DFT results

Within LDA, BrCs2PRb2 [#166] is found to have a G_H of 4.56 GPa, a VRH Young's modulus of 12.05 GPa, a second-order elastic constant C11 of 21.98 GPa, a second-order elastic constant C12 of 11.14 GPa, a second-order elastic constant C13 of 8.35 GPa and a second-order elastic constant C33 of 10.74 GPa.